Computed values

PBEsol+DMFT gives Al1 Co3 Nb2 (Cmmm, orthorhombic) a calculated band-gap energy of 0.00 eV. hybrid DFT (HSE06) gives O2 S1 Sc1 Y1 (P4mm, tetragonal) a calculated band-gap energy of 4.42 eV. PBEsol+SOC predicts that N3 Ta1 Zr2 (Immm, orthorhombic) (on the lattice of Zr2VN3) has a calculated band-gap energy of 0.00 eV. DFT (PBEsol) predicts that Be1 Mn3 Te4 (P3m1, trigonal) (on the lattice of BeCd3Te4) (remark: doubtful: the gap is so narrow that the bands may be crossed or inverted) has a calculated band-gap energy of 0.02 eV. Experimentally, LiCl (NaCl structure, Fm-3m) has a band gap of 9.4 eV. hybrid DFT (HSE06) predicts that lithium chloride (P6_3/mmc, hexagonal) has a calculated band-gap energy of 6.93 eV. hybrid DFT (HSE06) predicts that Cu1 K1 O1 (I4/mmm, tetragonal) (-3% biaxial strain in the (001) plane) has a calculated band-gap energy of 2.91 eV. vdW-DF-cx predicts that Au2Cu3In (P-6m2) (on the lattice of Au2Ag3In) has a calculated band-gap energy of 0.00 eV. PBEsol+D3(BJ) predicts that Ag1 Li1 P2 (C2/m, monoclinic) has a calculated band-gap energy of 0.00 eV. DD-r2SCANH+SOC predicts that NaAgF2 (R-3m) has a calculated band-gap energy of 5.35 eV. As measured, Si0.5Ge0.5 (alloy, amorphous) has an optical gap of 1.43 eV (film, hydrogenated a-Si,Ge:H, about 50 at.% Ge, magnetron sputtered, Tauc plot). DFT (r2SCAN) gives SiGe (P21) (-3% uniaxial strain along [100]) a calculated band-gap energy of 0.96 eV. hybrid DFT (HSE06) predicts that RbBrF2 (P63/mmc) (+0.75% shear strain between [0001] and [1-100]) has a calculated band-gap energy of 4.63 eV. r2SCANh gives Al3 B2 Sb5 (Imm2, orthorhombic) a calculated band-gap energy of 0.94 eV. DFT (PBEsol) gives Cl3 Hg1 I1 Li2 (P1, triclinic) a calculated band-gap energy of 2.38 eV. As measured, ZnSiP2 (I-42d) has a band gap of 2.05 eV (chalcopyrite, single crystal, 298 K, approximate value). DFT (PBEsol) gives chalcopyrite-type zinc silicon phosphide a calculated band-gap energy of 1.17 eV. hybrid DFT (HSE06) predicts that MgHfN2 (Pnma) has a calculated band-gap energy of 2.64 eV. DFT (r2SCAN) predicts that Ga2 Ni1 Rh3 (Cmmm, orthorhombic) has a calculated band-gap energy of 0.00 eV. hybrid DFT (HSE06) predicts that I4 Li1 Na2 Tl1 (Cmmm, orthorhombic) has a calculated band-gap energy of 3.55 eV. hybrid DFT (HSE06) gives Ag1 Al1 F6 Na1 (C2, monoclinic) a calculated band-gap energy of 0.00 eV. DFT (PBEsol) gives Cl4 Ga1 In2 Na1 (P2/m, monoclinic) a calculated band-gap energy of 1.03 eV. LC-ωPBE predicts that C2 F4 Lu3 Sc1 (Cm, monoclinic) has a calculated band-gap energy of 6.52 eV. HSE06+D3(BJ) gives As1 P3 Te6 (Cm, monoclinic) a calculated band-gap energy of 0.37 eV. HISS predicts that Au2 Mn1 Se4 Zr1 (Fmm2, orthorhombic) has a calculated band-gap energy of 1.94 eV. r2SCAN+rVV10 gives Au2 Mo1 (C2/c, monoclinic) a calculated band-gap energy of 0.00 eV. HISS predicts that NbRuNiAl (F-43m) has a calculated band-gap energy of 0.00 eV.